[r²SCAN + T-matrix and Boltzmann transport] zinc-blende AlP (space group F-43m, No. 216), Ti atom occupying an Al lattice site, charge +1, no free-carrier scattering, 1e20 defects/cm³ (remark: this method missed its lab check on dopants that give free carriers; the defect's scattering is probably a little low): average rate of phonon scattering by defects at 1 THz = 0.16 ns⁻¹, average rate of phonon scattering by defects at 1.5 THz = 0.91 ns⁻¹, average rate of phonon scattering by defects at 2 THz = 3.4 ns⁻¹, average rate of phonon scattering by defects at 3 THz = 45 ns⁻¹, average rate of phonon scattering by defects at 4 THz = 96 ns⁻¹, average rate of phonon scattering by defects at 6 THz = 65 ns⁻¹
[HSE06 (partly with r²SCAN force constants) + T-matrix and Boltzmann transport] Si, substitutional O, charge -1, 1 unpaired electron, O relaxed off the site, like an interstitial beside a vacancy, no free-carrier scattering, 1e20 defects/cm³ (remark: the same calculation in r2SCAN missed its lab check on dopants that give free carriers; leaves out scattering by the defect's spin or reorientation; from a small supercell, whose images affect the defect strongly): average rate of phonon scattering by defects at 1 THz = 0.39 ns⁻¹, average rate of phonon scattering by defects at 1.5 THz = 2.5 ns⁻¹, average rate of phonon scattering by defects at 2 THz = 13 ns⁻¹, average rate of phonon scattering by defects at 3 THz = 260 ns⁻¹, average rate of phonon scattering by defects at 4 THz = 150 ns⁻¹, average rate of phonon scattering by defects at 6 THz = 150 ns⁻¹
[r²SCAN + T-matrix and Boltzmann transport] zinc-blende SiC, K atom occupying a Si lattice site, charge +1, 2 unpaired electrons, no free-carrier scattering, 1e20 defects/cm³ (remark: this method missed its lab check on dopants that give free carriers; the defect's scattering is probably a little low; leaves out scattering by the defect's spin or reorientation): average rate of phonon scattering by defects at 2 THz = 0.94 ns⁻¹, average rate of phonon scattering by defects at 3 THz = 8.1 ns⁻¹, average rate of phonon scattering by defects at 4 THz = 120 ns⁻¹, average rate of phonon scattering by defects at 6 THz = 110 ns⁻¹, average rate of phonon scattering by defects at 8 THz = 120 ns⁻¹, average rate of phonon scattering by defects at 12 THz = 100 ns⁻¹
[r²SCAN + T-matrix and Boltzmann transport] bixbyite In2O3 (space group Ia-3, No. 206), Mg atom occupying an In lattice site, C2-symmetric In site, charge -1, no free-carrier scattering, 1e20 defects/cm³ (remark: this method missed its lab check on dopants that give free carriers; the defect's scattering is probably a little low): average rate of phonon scattering by defects at 0.5 THz = 0.013 ns⁻¹, average rate of phonon scattering by defects at 1 THz = 0.19 ns⁻¹, average rate of phonon scattering by defects at 1.5 THz = 0.87 ns⁻¹, average rate of phonon scattering by defects at 2 THz = 2.7 ns⁻¹, average rate of phonon scattering by defects at 3 THz = 14 ns⁻¹, average rate of phonon scattering by defects at 4 THz = 44 ns⁻¹
[PBEsol (partly with r²SCAN force constants) + T-matrix and Boltzmann transport] cubic diamond (C), interstitial H atom, neutral, 1 unpaired electron, 1e20 defects/cm³ (remark: the same calculation in r2SCAN missed its lab check; leaves out scattering by the defect's spin or reorientation; from a small supercell, whose images affect the defect strongly): average rate of phonon scattering by defects at 4 THz = 0.069 ns⁻¹, average rate of phonon scattering by defects at 6 THz = 0.38 ns⁻¹, average rate of phonon scattering by defects at 8 THz = 1.4 ns⁻¹, average rate of phonon scattering by defects at 12 THz = 12 ns⁻¹, average rate of phonon scattering by defects at 16 THz = 92 ns⁻¹, average rate of phonon scattering by defects at 24 THz = 61 ns⁻¹
[HSE06 (partly with r²SCAN force constants) + T-matrix and Boltzmann transport] α-BeO, Ga atom occupying a Be lattice site, charge +1, no free-carrier scattering, 1e20 defects/cm³ (remark: the same calculation in r2SCAN missed its lab check on dopants that give free carriers; the defect's scattering is probably a little low): average rate of phonon scattering by defects at 3 THz = 5.2 ns⁻¹, average rate of phonon scattering by defects at 4 THz = 41 ns⁻¹, average rate of phonon scattering by defects at 6 THz = 330 ns⁻¹, average rate of phonon scattering by defects at 8 THz = 91 ns⁻¹, average rate of phonon scattering by defects at 12 THz = 70 ns⁻¹, average rate of phonon scattering by defects at 16 THz = 76 ns⁻¹
[PBEsol (partly with r²SCAN force constants) + T-matrix and Boltzmann transport] cubic BN, P atom occupying a B lattice site, charge +2, no free-carrier scattering, 1e20 defects/cm³ (remark: the same calculation in r2SCAN missed its lab check on dopants that give free carriers; the defect's scattering is probably a little low): average rate of phonon scattering by defects at 3 THz = 0.077 ns⁻¹, average rate of phonon scattering by defects at 4 THz = 0.26 ns⁻¹, average rate of phonon scattering by defects at 6 THz = 1.7 ns⁻¹, average rate of phonon scattering by defects at 8 THz = 7.8 ns⁻¹, average rate of phonon scattering by defects at 12 THz = 120 ns⁻¹, average rate of phonon scattering by defects at 16 THz = 85 ns⁻¹
[HSE06 (partly with r²SCAN force constants) + T-matrix and Boltzmann transport] rhombohedral GaInZnO4 (space group R3m, No. 160), Ta atom occupying a Zn lattice site, ordered model, charge +3, no free-carrier scattering, 1e20 defects/cm³ (remark: the same calculation in r2SCAN missed its lab check on dopants that give free carriers; the defect's scattering is probably a little low; the real, disordered material conducts heat much less well): average rate of phonon scattering by defects at 0.5 THz = 0.11 ns⁻¹, average rate of phonon scattering by defects at 1 THz = 2.2 ns⁻¹, average rate of phonon scattering by defects at 1.5 THz = 19 ns⁻¹, average rate of phonon scattering by defects at 2 THz = 220 ns⁻¹, average rate of phonon scattering by defects at 3 THz = 99 ns⁻¹, average rate of phonon scattering by defects at 4 THz = 100 ns⁻¹